| Crystal | System | Theory | Remark | Result |
|---|---|---|---|---|
| Mo(CO) adsorbed on Mo(110) with an O precoverage of 8.0 nm⁻² | slab cell with a surface area of 1.12 nm² | r2SCAN+rVV10//rev-vdW-DF2 | the same calculation in rev-vdW-DF2 missed its lab check on clean surfaces; the layer rearranges into a higher form than its reference, and a lower one may exist | energy of formation from Mo(s), CH4(g), H2O(g) and H2(g) 2.68 eV; change in adsorption energy relative to the clean surface (positive = weaker binding) 0.77 eV |
| interstitial N2 molecule in amorphous In-Ga-Zn oxide (In:Ga:Zn = 1:3:2) | mean for sites next to voids, Fermi energy at the conduction band edge, with respect to gaseous N2 | r2SCAN meta-GGA | a learned potential made the glass; not checked against measurements; without dispersion | defect formation energy, q = 0 0.92 eV |
| SiC adsorbed on Al-terminated Al3Ta(110) | - | rev-vdW-DF2 | this method missed its lab check | energy of formation from CH4(g), SiH4(g) and H2(g) 1.67 eV |
| interstitial H near the interface of SiO2 on 4H-SiC(1-100) | 0.9 Å into the amorphous SiO2 from interface 1, bonded to 1 O at charge +1, bonded to 1 O at charge -1, Fermi level at the VBM of 4H-SiC, against H2 molecules | HISS | one site in one model; not checked against measurements | formation energy (q = +1) -1.61 eV |